{"compound": "bare (0001)-oriented cobalt surface", "system": "Cl atom (in Cl4Ta; bonded to Ta, and to 2 Co of the surface; one of 2 alike) of the adsorbed product of the step TaCl5 → TaCl4* + Cl*, at a coverage of 1.19/nm²", "method": "RPBE ΔSCF on r²SCAN+rVV10 geometries", "remark": "its lab check passed, but had no case like this; the product may have lower forms", "binding energy of the Cl 2p3/2 photoemission line (zero at the Fermi level, calibrated using one measured line) [eV]": 199.00}
{"compound": "the reaction Ru(CH2CHCHCH2)(PhEt)* + O* → Ru(cyclo[C(CHCH3)CHCHCHCHCH])(CH2CHCHCH2)* + OH* on Ru(0001)", "system": "PhEt: ethylbenzene", "method": "RPBE//rev-vdW-DF2", "remark": "a bond is so stretched that an adsorbate may be little more than its pieces; the barrier may be too low, as DFT didn't follow the whole path; the barrier may be far too high, as the path may not begin at the reactant's lowest pose", "ETS − EIS, with the reactants adsorbed separately as the initial state [eV]": 1.74}
{"compound": "ZnTe", "space_group": "F-43m", "system": "Pd on Zn's site", "method": "r²SCAN+rVV10 with HSE06 band edges", "remark": "spin-orbit coupling matters here, and is left out; less sure for a partly filled d or f shell", "(+/0) charge transition level above the VBM [eV]": 0.24, "(+/0) charge transition level below the CBM [eV]": 2.08, "(0/-) charge transition level above the VBM [eV]": 0.91, "(0/-) charge transition level below the CBM [eV]": 1.42, "(-/2-) charge transition level above the VBM [eV]": 1.61, "(-/2-) charge transition level below the CBM [eV]": 0.71}
{"compound": "isolated Co(ads) on biaxially strained Al(111) (ε = −1.5%, compressive)", "method": "RPBE", "remark": "not checked against measurements; the adatom is metastable, as it's lower once it enters or rearranges the surface; functionals disagree on its spin", "minimum activation energy for surface diffusion by hopping [eV]": 0.053}
{"compound": "monoclinic ZrO2", "system": "scandium–tantalum complex (Sc_Zr–Ta_Zr), most stable geometry for each charge state", "method": "HSEsol", "remark": "the supercell may bias an open shell's anisotropy; not checked against measurements", "change in formation energy per unit tensile biaxial strain in the (001) plane for charge state +1 with the Fermi level at the valence band maximum [meV/%]": 91, "first derivative of the defect formation energy with respect to tensile strain, [100] uniaxial stress, q = +1, Fermi level pinned at the top of the valence band [meV/%]": 49}
{"compound": "Al3Sc", "space_group": "No. 221", "system": "Cu randomly substituted for Al, 5.8 defects per 100 lattice sites, i.e. 8% of the Al sublattice", "method": "DFT (PBEsol)", "volumetric mass density [g/cm³]": 3.35, "volumetric strain with respect to the ideal crystal with an equal number of sites (error bar of at least 0.5 percentage points) [%]": -1.6}
{"compound": "H2 as a molecular interstitial in an amorphous Ga2O3 matrix", "system": "mean over near-void sites", "method": "r²SCAN + transition-state theory", "remark": "a learned potential made the glass; not checked against measurements", "log10 rate constant (s⁻¹) for the lowest-barrier conversion of H2 into one metal-bound H and a hydroxyl, q = 0, T = 100 °C": 0.4}
{"compound": "amorphous In-Ga-Zn oxide (In:Ga:Zn = 1:4:1)", "system": "O atom (bonded to 1 In and 2 Ga; 3.49 Å from the defect) at an O vacancy (charge 0; the missing O was bonded to 3 Ga; nearest metals Ga at 1.4 Å, Ga at 1.7 Å, Ga at 2.4 Å, Ga at 3.5 Å and In at 3.6 Å)", "method": "LAK on r²SCAN geometries", "remark": "such values missed their lab check; a learned potential made the glass", "NQCC C_Q for ¹⁷O [MHz]": 3.68}
{"compound": "second transition state in the aqueous cleavage of the Si-O bond of Si(OSiH3)(CH3)2-OSiH3 (a cluster model of a low-k organosilicate) by HF2⁻ with NH4⁺", "system": "3 further explicit waters, etchant at 1 mol/L, its parts already together, associative path; at this point: Si-O breaks and 2 H transfers", "method": "ωB97M-V/SMD//B3LYP-D4", "Wiberg bond order (WBO) of the silicon–oxygen bond to the leaving group": 0.40, "intrinsic atomic orbital partial charge on the central silicon atom [e]": 1.68, "IAO charge on the leaving O [e]": -0.92}
{"compound": "Ru at the Σ7 (321)[-111] symmetric tilt grain boundary in fcc Cu", "system": "one solute atom per 0.96 nm²", "method": "DFT (PBEsol)", "remark": "only its sign in r2SCAN was checked against measurements", "ΔW_sep per solute atom (Rice-Wang), solute at the most stable site of either fracture surface, negative for embrittlement [eV]": 0.11}
{"compound": "InGaZnO4", "space_group": "No. 10", "system": "hafnium–lithium complex (Hf_In–Li_Zn), Ga and Zn ordered in rows, charge +1, spin 1/2, on the In site with 6 O at a mean 2.19 Å, about C1 symmetry, nucleus: O with 2 Ga at 1.97 Å and 1 Li at 2.14 Å, with the most spin", "method": "r²SCAN on HSE06 geometries", "remark": "in a test radical the isotropic part was over 25% off the all-electron value", "isotropic ¹⁷O HFCC [MHz]": -80.0, "anisotropic ¹⁷O hyperfine coupling constant b (A∥ = a + 2b) [MHz]": -97.1}
{"compound": "low quartz (SiO2)", "system": "zirconium–oxygen complex (Zr_Si–O_i), net magnetization 1 μB (q = -1), 0 μB (q = -2), metastable geometry for q = -1", "method": "HISS", "mass-weighted lattice relaxation ΔQ between the -1 and -2 charge states [amu^½ Å]": 3.52, "maximum displacement of any atom between the q = -1 and q = -2 geometries [Å]": 0.43}